Computed values

monoclinic WO3 (tungsten trioxide) (space group P21/c, #14), Ru(i) defect by HSE06 (remark: a lower state may be missing; a less sure level; may be too shallow; less sure for a partly filled d or f shell; the host's gap is unsure; this method missed its lab check) => trap level Et − Ev (+/2+) 3.02 eV, trap depth Ec − Et (+/2+) 0.15 eV
cubic scandium oxide (space group Ia-3, #206), H(i) defect, total magnetic moment 1 μB for q = 0 and 0 μB for q = -1 by DD-r2SCAN (remark: one charge is never the lowest (negative U)) => trap level Et − Ev (-/0) 2.75 eV, trap depth Ec − Et (-/0) 3.96 eV
tetragonal strontium titanate, Cd(Ti) defect, total magnetic moment 0 μB for q = 0 and 1 μB for q = -1 by HSE06 (remark: one charge is never the lowest (negative U); depends on the cell's size; may include a distortion of the host itself) => trap level Et − Ev (-/0) 1.27 eV, trap depth Ec − Et (-/0) 2.08 eV
YAG (YAG) (space group Ia-3d, #230), K(Y) defect by DD-RSH-CAM (remark: the host's gap may be too wide) => trap level Et − Ev (0/+) 1.89 eV, trap depth Ec − Et (0/+) 6.19 eV, trap level Et − Ev (-/0) 2.57 eV, trap depth Ec − Et (-/0) 5.51 eV, trap level Et − Ev (2-/-) 2.85 eV, trap depth Ec − Et (2-/-) 5.23 eV
free-standing pentagonal PdS2 ML with Ag on one Pd site by HSE06 (remark: such values missed their lab check) => trap level Et − Ev (0/+) 0.19 eV, trap depth Ec − Et (0/+) 2.00 eV, (+1/0) charge transition level relative to the vacuum level -6.01 eV, trap level Et − Ev (-/0) 1.75 eV, trap depth Ec − Et (-/0) 0.43 eV, (0/-1) charge transition level relative to the vacuum level -4.45 eV
α-quartz GeO2 (space group P3121), Hf on Ge's site next to N on O's site, in its lowest form at each charge by HSE06 (remark: the pair may not be bound; not checked against measurements) => trap level Et − Ev (0/+) 2.14 eV, linear pressure coefficient of ε(+1/0) − E_VBM 55 meV/GPa, linear pressure coefficient of E_CBM − ε(+1/0) 1 meV/GPa
an extra Co atom in silicon-rich hydrogenated amorphous silicon nitride (SiN:H) with 13% H, mean over cells' lowest sites by DD-PBE0 on r2SCAN geometries (remark: not checked against measurements; the glass is a bond-switching model; this method may prefer other sites; charge or spin leaves the guest in some cells) => trap level Et − Ev (+/2+) 0.48 eV
α-Al2O3 (space group R-3c), As on Al's site, net spin 1 μB at charge -3 and 0 μB at charge -4, in a metastable form at charge -4 by HSE06 (remark: one charge is never the lowest (negative U); an unsure charge correction) => trap level Et − Ev (4-/3-) 7.39 eV, trap depth Ec − Et (4-/3-) 0.73 eV
orthorhombic perovskite lead zirconate (space group Pbam, #55), Bi(Zr) defect by r2SCAN with HSE06 band edges (remark: spin-orbit coupling matters here, and is left out; the host's gap is unsure; this method missed its lab check) => trap level Et − Ev (3-/-) 3.53 eV, trap depth Ec − Et (3-/-) 0.32 eV
Al2SbAs (space group P-4m2), Ti on Al's site, an ordered alloy by r2SCAN+rVV10 with HSE06 band edges (remark: spin-orbit coupling matters here, and is left out; less sure for a partly filled d or f shell; a charge may not be stable; this method missed its lab check) => trap level Et − Ev (-/0) 1.33 eV, trap depth Ec − Et (-/0) 0.00 eV
additional tantalum atom in the amorphous Si3N4 matrix, energetically preferred site of each cell, arithmetic mean over cells by HSE06 on r2SCAN geometries (remark: not checked against measurements; a learned potential made the glass; the guest binds to a flaw of the glass in some cells; charge or spin leaves the guest in some cells) => trap level Et − Ev (0/+) 2.47 eV
monoclinic Al7BN8 (space group Cm, #8), Cd(Al) defect, ordered compound, not a random alloy, Wyckoff site 4b, 4 × N at d_avg = 1.90 Å by r2SCAN with HSE06 band edges (remark: the host's gap may be too narrow; this method missed its lab check) => trap level Et − Ev (-/0) 1.24 eV, trap depth Ec − Et (-/0) 3.85 eV
wurtzite gallium nitride (space group P63mc, #186), (Fe(Ga)–Al(Ga)) defect complex, total magnetic moment 5 μB for q = 0 and 4 μB for q = -1 by HSE06 => trap level Et − Ev (-/0) 2.69 eV, trap depth Ec − Et (-/0) 0.52 eV
monoclinic gallium oxide, (Zn(Ga)–Mg(Ga)) defect complex, most favourable atomic arrangement for each defect charge by r2SCAN (remark: the spin is unsure; not checked against measurements) => trap level Et − Ev (-/0) 0.34 eV, linear pressure coefficient of ε(0/-1) − E_VBM -5 meV/GPa, linear pressure coefficient of E_CBM − ε(0/-1) 50 meV/GPa
free-standing 2H-MoS2 monolayer with Te replacing one S atom and a neighbouring S atom missing from the same plane by r2SCAN+rVV10 (remark: such values missed their lab check) => trap level Et − Ev (-/0) 1.53 eV, trap depth Ec − Et (-/0) 0.24 eV, (0/-1) charge transition level relative to the vacuum level -4.63 eV
4H-silicon carbide (space group P63mc, #186), (N(i)–Si(C)) defect complex, most favourable atomic arrangement for each defect charge by r2SCAN (remark: the pair may not be bound; its two charges lie on unlike sites or axes; not checked against measurements) => trap level Et − Ev (-/+) 1.88 eV, linear pressure coefficient of ε(+1/-1) − E_VBM 24 meV/GPa, linear pressure coefficient of E_CBM − ε(+1/-1) -22 meV/GPa
GaAl3P4 (space group P-43m), W on Ga's site, an ordered alloy by DD-RSH-CAM (remark: spin-orbit coupling matters here, and is left out; less sure for a partly filled d or f shell) => trap level Et − Ev (0/+) 1.61 eV, trap depth Ec − Et (0/+) 0.85 eV, trap level Et − Ev (-/0) 2.15 eV, trap depth Ec − Et (-/0) 0.32 eV
C (space group Fd-3m), Cl on C's site, net spin 1 μB at charge +2 and 2 μB at charge +1 by DD-r2SCAN (remark: the spin is unsure) => trap level Et − Ev (+/2+) 1.23 eV, trap depth Ec − Et (+/2+) 4.35 eV
Si2ON2 (space group Cmc21), interstitial Zn by r2SCAN with HSE06 band edges (remark: a lower state may be missing; the host's gap may be too narrow) => trap level Et − Ev (0/+) 3.49 eV, trap depth Ec − Et (0/+) 3.13 eV
zinc-blende ZnS (space group F-43m), interstitial Ni by r2SCAN with HSE06 band edges (remark: a lower state may be missing; less sure for a partly filled d or f shell; the host's gap may be too narrow) => trap level Et − Ev (+/2+) 0.60 eV, trap depth Ec − Et (+/2+) 2.77 eV, trap level Et − Ev (0/+) 1.68 eV, trap depth Ec − Et (0/+) 1.69 eV
additional silver atom in the amorphous AlN matrix, energetically preferred site of each cell, arithmetic mean over cells by PBEsol on r2SCAN geometries (remark: not checked against measurements; a learned potential made the glass) => trap level Et − Ev (-/+) 1.62 eV
ZB gallium arsenide, (H(i)–S(As)) defect complex, net magnetization 0 μB (q = +2), 1 μB (q = +1), metastable geometry for q = +1 by DD-r2SCAN (remark: one charge is never the lowest (negative U); the pair isn't bound at some charges) => trap level Et − Ev (+/2+) 0.87 eV, trap depth Ec − Et (+/2+) 0.48 eV
free-standing 2H-WS2 monolayer with F replacing one S atom and a neighbouring S atom missing from the same plane by r2SCAN+rVV10 (remark: such values missed their lab check) => trap level Et − Ev (0/+) 0.77 eV, trap depth Ec − Et (0/+) 1.20 eV, (+1/0) charge transition level relative to the vacuum level -5.18 eV, trap level Et − Ev (-/0) 1.76 eV, trap depth Ec − Et (-/0) 0.22 eV, (0/-1) charge transition level relative to the vacuum level -4.20 eV
HfSiO4 (space group I41/amd), vanadium (V, which isn't a vacancy) on Hf's site, net spin 0 μB at charge +1 and 1 μB at charge 0 by DD-r2SCAN => trap level Et − Ev (0/+) 1.40 eV, trap depth Ec − Et (0/+) 7.18 eV